According to a collision-limit estimate on r2SCAN-D4//PBE0-D3(BJ), the gas-phase reaction [La(NMe2)3]2 → 2 La(NMe2)3 (remark: not checked against measurements) has a log10 of an upper bound on the high-pressure rate constant in s⁻¹ (200 °C) of -1.9, a log10 of an upper bound on the high-pressure rate constant in s⁻¹ (300 °C) of 1.9 and a log10 of an upper bound on the high-pressure rate constant in s⁻¹ (400 °C) of 4.5.

According to transition-state theory on rev-vdW-DF2//r2SCAN+rVV10, the reaction [C4H4N]* + Hf(NMe2)4 → NMe2* + [C4H4N]Hf(NMe2)3 (Hf(NMe2)4 = tetrakis(dimethylamido)hafnium) at a full inhibitor layer of pyrrole (bound by pyrrole + OH* → C4H4N* + H2O; 3.3 per nm²), less one molecule per cell, on amorphous HfO2 film surface with an areal OH density of 6.7/nm² (in-plane cell area 1.19 nm², pressure of the gas 10 Pa) (remark: not checked against measurements; from a constrained structure, not a true saddle; one patch of a glass that a learned potential made; the products lie above the transition state; with estimated vibrations) has a log10 of the net rate per site in s⁻¹, ignoring competing reactions (150 °C) of -6.9, a log10 of the net rate per site in s⁻¹, ignoring competing reactions (250 °C) of -7.1 and a log10 of the net rate per site in s⁻¹, ignoring competing reactions (350 °C) of -7.2.

According to r2SCAN, an O atom (bonded to 1 Ga and 2 Zn; 3.77 Å from the defect) at interstitial H (charge +1; as a hydroxyl; nearest metals Ga at 2.5 Å, Zn at 2.6 Å, Zn at 2.6 Å, Ga at 2.7 Å and In at 2.7 Å) in amorphous phase of In-Ga-Zn-O with 1:1:2 cation stoichiometry (remark: not checked against measurements; a learned potential made the glass; without the cell's charged background, about 0.2 eV higher per unit of positive charge; with the core hole its sign may differ) has an initial-state O 1s binding-energy shift (relative to its element's mean in the defect-free film) of -0.48 eV and an initial-state O 1s binding-energy shift (relative to the same atom without the defect) of 0.18 eV.

At the transition-state theory on r2SCAN+rVV10 (no better than guessing on published processes) level, the initial uptake of tetrakis(dimethylamido)hafnium after the inhibitor (dimethylamino)trimethylsilane (100 Pa; a layer with a one-molecule gap in each cell wherever it stays) on clean (110) surface of tungsten in comparison with amorphous TiO2 bearing 4.1 OH per square nanometer (precursor partial pressure 10 Pa) (remark: this method missed its lab check on sticking probabilities; first steps on ideal surfaces, not a film's selectivity; one patch of a glass that a learned potential made; the limits are for a further step that takes 1 s or no time; this approach missed its lab check on selectivity; uptake on TiO2 may be too low; uptake on W(110) may be too high) shows a lower limit of log10 of the uptake rate on W(110) over that on TiO2 (250 °C) of 0.0, a lower limit of log10 of the uptake rate on W(110) over that on TiO2 (350 °C) of 0.0, a upper limit of log10 of the uptake rate on W(110) over that on TiO2 (250 °C) of 1.7 and a upper limit of log10 of the uptake rate on W(110) over that on TiO2 (350 °C) of 3.0.

According to HSE06, a gallium atom occupying a scandium lattice site in cubic scandium sesquioxide in #206 (at the 8a Wyckoff position with 6 O nearest neighbours, average distance 2.12 Å) (remark: a lower state may be missing; the host's gap may be too narrow) has a transition level above valence band (0/-2) of 5.34 eV and a transition level below conduction band (0/-2) of 0.39 eV.

According to LAK, L12 NbZn3 (r2SCAN-optimized geometry) has a mean Fermi velocity of 6.55 ×10⁵ m/s.

According to harmonic transition-state theory on rev-vdW-DF2, the step Al(acac)_ad → Al_ad + acac_ad on the Rh(111) slab (acac: acetylacetonate) (remark: this method missed its lab check on barriers) has a log10 of the forward rate constant in s⁻¹ (200 °C) of -5.4, a log10 of the forward rate constant in s⁻¹ (300 °C) of -2.6, a log10 of the forward rate constant in s⁻¹ (400 °C) of -0.5 and a log10 of the backward rate constant in s⁻¹ (300 °C, per site at unit coverages) of 9.6.

At the r2SCAN+rVV10 level, Al_5 on the (101) surface of α-cristobalite SiO2 bearing 4.9 F atoms per nm² (remark: this method missed its lab check; reactions weren't searched for, so a lower one may exist) shows an energy of a form that breaks surface bonds, relative to the lowest intact form of -1.26 eV.

At the B3LYP-D4/C-PCM level, the third transition state in the aqueous cleavage of the Ge-O bond of Ge(OH)3-OH by HF (3 further explicit waters, etchant at 1 mol/L, associative path; at this point: Ge-O breaks) shows a Ge-O distance (bond to the leaving group) of 2.817 Å and a magnitude of the imaginary frequency of 77 cm-1.

According to optB88-vdW//rev-vdW-DF2, the surface reaction Cp(ads) → CHCHCHCHCH(ads) on Ru(0001) (remark: the same calculation in rev-vdW-DF2 missed its lab check) has an activation barrier from the adsorbed reactant of 0.95 eV.

According to HSE06 ΔSCF on r2SCAN geometries, an O atom (neighbours Ga at 1.91 Å (which has 3 O), Zn at 1.93 Å (4 O), Zn at 2.02 Å (3 O), Zn at 2.09 Å (4 O); 2.68 Å from the defect) at an O vacancy holding one H (charge -1; as H on metal; the missing O was bonded to 1 In, 1 Ga and 1 Zn; nearest metals In at 1.5 Å, Ga at 1.7 Å, Zn at 1.9 Å, Zn at 3.4 Å and Zn at 3.4 Å) in amorphous InGaZnO4 of low density (5.24 g/cm³) (remark: not checked against measurements; a learned potential made the glass; metals trap two of the electrons, and in HSE06 such forms are almost never as stable as charge +1; without the cell's charged background, about 0.2 eV higher per unit of positive charge) has a core-level O 1s binding-energy shift (relative to its element's mean in the defect-free film) of 0.01 eV.

At the r2SCAN+rVV10 level, HfCp2Me2 adsorbed on Si(100)-(2×1), with one OH and one H on each dimer, and every OH on the same side of the row (coverage 0.85 per nm², intact) shows a shortest nonbonded distance from adsorbate C to surface H of 2.33 Å and a largest change in Hf-C bond length on adsorption of 0.029 Å.

At the HSE06 level, an As atom (bonded to 1 H at 1.52 Å, 2 Ga at 2.44 to 2.48 Å and 1 Al at 2.79 Å; 1.0 Å into the GaAs from the interface) in a stack of Al2O3 on As-terminated GaAs(001) (remark: one small model of the interface) shows an intrinsic-atomic-orbital (IAO) charge of As (ground state) of -0.13 e.

At the r2SCAN level, interstitial C near the interface of SiO2 on the polar faces of 4H-SiC (Si face ((0001)) of 4H-SiC under SiO2, 6.8 Å into the 4H-SiC from interface 1, q = +2: bonded to 1 C + 2 Si, q = -2: bonded to 1 C + 3 Si) (remark: one site in one model; the same calculation in HSE06 missed its lab check) shows a transition level above valence band of 4H-SiC (+1/0) of 1.29 eV, a transition level above valence band of 4H-SiC (0/-1) of 2.04 eV and a transition level above valence band of 4H-SiC (-1/-2) of 2.42 eV.

According to r2SCAN with HSE06 band edges, an indium atom occupying a carbon lattice site in 4H-carborundum in #186 (Wyckoff position 2b, coordinated by 4 Si at an average distance of 1.88 Å, chemical potentials referenced to the elemental phases (Δμi = 0)) (remark: not converged with the cell's size; not checked against measurements) has a formation energy with Fermi level in mid gap of 9.69 eV and a most stable charge with Fermi level in mid gap of 1 e.

At the r2SCAN level, Rh4Pb5 in #69 (r²SCAN geometry, a < b < c setting) shows a ballistic conductance per area (across the (111) plane) of 0.247 ×10¹⁵ S/m².

According to HSE06 + Boltzmann transport with a constant mean free path, ScNi in #221 (r2SCAN-optimized geometry) (remark: the same calculation in r2SCAN missed its lab check) has an ordinary weak-field Hall coefficient at 295 K (negative if electron-like) of -0.401 ×10⁻¹⁰ m³/C.

At the r2SCAN+rVV10//rev-vdW-DF2 level, CH2CCHCCH/IrAl(110) with mixed Al/Ir termination (remark: the same calculation in rev-vdW-DF2 missed its lab check on binding energies) shows a harmonic free energy of adsorption at 10 Pa (200 °C) of -2.48 eV, a harmonic free energy of adsorption at 10 Pa (300 °C) of -2.15 eV and a harmonic free energy of adsorption at 10 Pa (400 °C) of -1.82 eV.

At the rev-vdW-DF2//r2SCAN+rVV10 level, the reaction HfCp2Cl2 → Hf(C5H5)2Cl* + Cl* (HfCp2Cl2 = dichlorobis(cyclopentadienyl)hafnium) at a full inhibitor layer of bis(dimethylamino)dimethylsilane (bound by SiMe2(NMe2)2 → SiC4H12N* + C2H6N*; 1.3 per nm²) on bare W(110) (1.48 nm² cell) (remark: not checked against measurements; its electronic state is in doubt; the inhibitors move aside, over an unknown barrier) shows a transition-state energy (relative to the separated reactants) of 1.09 eV and an activation barrier (from the adsorbed state) of 1.42 eV.

At the optB88-vdW//rev-vdW-DF2 level, the reaction NH* → H* + N* on Si-terminated tetragonal MoSi2(112) (remark: not checked against measurements; the surface itself rearranges) shows a reaction energy (each species adsorbed separately) of -0.09 eV.

At the B2GP-PLYP-D3(BJ)//ωB97X-D3(BJ) level, dissociative electron capture by gaseous AlCl2(PH3) to form the AlCl2⁻ anion and neutral PH3 (remark: not checked against measurements) shows a thermochemical threshold energy at 0 K of -1.69 eV.

At the r2SCAN molecular dynamics level, one impact of a neutral 25 eV Ar atom on single-layer MoS2 (incident at 90° to the surface plane, undeflected path 1.44 Å from one S and 1.89 Å from a second, both in the topmost layer, target temperature 0 K, depth increasing inward from the highest host atom) (remark: one trajectory, not a mean) shows a kinetic energy of the slab (at 682.7 fs) of 6.15 eV.

At the optB88-vdW//rev-vdW-DF2 level, the formation of SiCl2* and an adsorbed iodine atom from SiCl2I* on silicon-terminated C49-type TiSi2(021) (Miller indices for a < c < b) (remark: not checked against measurements; the surface itself rearranges; a bond is so stretched that an adsorbate may be little more than its pieces) shows a reaction energy (each species adsorbed separately) of -0.68 eV.

At the r2SCAN+rVV10 level, a free-standing (100) film of 3 cation layers cut from body-centred tetragonal (P42/mnm) GaN (clean slab, indexed to a 5.5 × 5.5 × 3.2 Å bulk cell) (remark: not checked against measurements; the k-mesh can miss a band edge) shows an ionisation energy (mean of both faces) of 5.81 eV, an electron affinity (mean of both faces) of 3.49 eV and a calculated band gap (counting any surface states) of 2.33 eV.